First-principles data

With r2SCAN+rVV10, we obtain for the reaction Ru(PhEt)(Et-chd) → Ru(PhEt)* + Et-chd* (with further changes of bonds; Ru(PhEt)(Et-chd) = (1-ethyl-1,4-cyclohexadiene)(ethylbenzene)ruthenium) on bare TiSi2 (C54) (001) (1.57 nm² cell) (remark: this method missed its lab check on barriers; a higher saddle may lie on the way; crowded by its periodic images; other bonds change too; the adsorbed molecule has a nearly broken bond; the saddle may be that of another motion; the slab has a lower form) a reaction barrier from the adsorbed state of 0.39 eV. Calculations on the reaction C2H5O* + H2O → EtOH + OH* at a full inhibitor layer of ethanol (bound by EtOH + OH* → C2H5O* + H2O; 3.4 per nm²) on amorphous WO3 with 4.1 OH per nm² (a model of tungsten's native oxide) (1.46 nm² cell) with rev-vdW-DF2//r2SCAN+rVV10 (remark: r2SCAN+rVV10 missed its lab check on layers' densities and losses; a lower path may exist; one patch of a glass that a learned potential made) yield a reaction barrier from the adsorbed state of 1.43 eV and an apparent activation energy relative to the separated reactants of 0.92 eV. Calculations on the reaction O-H* + Si2H6 → O-SiH2(SiH3)* + H2 on amorphous HfO2 surface bearing 6.7 OH groups per nm² (1.19 nm² cell) with rev-vdW-DF2//r2SCAN+rVV10 (remark: r2SCAN+rVV10 missed its lab check on barriers; one patch of a glass that a learned potential made) yield a reaction barrier from the adsorbed state of 0.79 eV and an apparent activation energy relative to the separated reactants of 0.28 eV. With ωB97M-V//r2SCAN+rVV10, we obtain for the reaction Ru(dmbd)(CO)3 → Ru(dmbd)(CO)2* + CO (Ru(dmbd)(CO)3 = tricarbonyl(2,3-dimethylbutadiene)ruthenium) on Si0.5Ge0.5(100)-(2×1):H (1 H per dimer atom) (1.22 nm² cell) (remark: r2SCAN+rVV10 missed its lab check on barriers; one random arrangement of the alloy) a reaction barrier from the adsorbed state of 1.68 eV and an apparent activation energy relative to the separated reactants of 0.99 eV. Calculations on the reaction CH3O3S* + H2O → MeSO3H + OH* at a full inhibitor layer of methanesulfonic acid (bound by MeSO3H → CH3SO3* + ½ H2; 5.7 per nm²) on bare Ru(0001) surface (1.57 nm² cell) with RPBE//r2SCAN+rVV10 (remark: r2SCAN+rVV10 missed its lab check on layers' densities and losses; the reference surface relaxed to a lower form; the top comes before the co-reactant splits) yield a reaction barrier from the adsorbed state of 4.48 eV and an apparent activation energy relative to the separated reactants of 4.17 eV. Calculations on the reaction CoCp2 → Co(C5H5)* + C5H5* (CoCp2 = bis(cyclopentadienyl)cobalt) on bare Mo(110) (1.12 nm² cell) with optB88-vdW//r2SCAN+rVV10 (remark: r2SCAN+rVV10 missed its lab check on barriers; crowded by its periodic images; from a constrained structure, not a true saddle; the adsorbed molecule has a nearly broken bond) yield a reaction barrier from the adsorbed state of 1.15 eV. With optB88-vdW//r2SCAN+rVV10, we obtain for the reaction CoCp(CO)2 → Co(C5H5)(CO)* + CO (CoCp(CO)2 = dicarbonyl(cyclopentadienyl)cobalt) on TiN(111) terminated by a full O overlayer where the next N plane would sit, with one H per three O (0.93 nm² cell) (remark: r2SCAN+rVV10 missed its lab check on barriers; a lower path may exist; a structure isn't fully relaxed) a reaction barrier from the adsorbed state of 1.90 eV and an apparent activation energy relative to the separated reactants of 0.87 eV. Calculations on the reaction HfCp2Cl2 → C10H9Cl2Hf* + H* (by C-H scission; HfCp2Cl2 = dichlorobis(cyclopentadienyl)hafnium) on bare Co(0001) surface (0.84 nm² cell) with RPBE//r2SCAN+rVV10 (remark: r2SCAN+rVV10 missed its lab check on barriers; crowded by its periodic images; the adsorbed molecule has a nearly broken bond) yield a reaction barrier from the adsorbed state of 0.41 eV.